First-principles data

DFT (r2SCAN) run on AgAuO4Sc2(10-10) surface in P-3m1 finished: Ead for H2O adsorption = -0.86 eV
DFT (r2SCAN) run on BaGeO6Te(11-22) surface in P312 finished: Ead for H2O adsorption = -0.72 eV
DFT (r2SCAN) run on AlLa3MgO8Sr(110) surface in Amm2 (remark: with the H2O split) finished: Ead for H2O adsorption = -1.89 eV
DFT (r2SCAN) run on Ba6La2Al4O15 in Cc, (010) surface (remark: with the H2O split) finished: Ead for H2O adsorption = -1.95 eV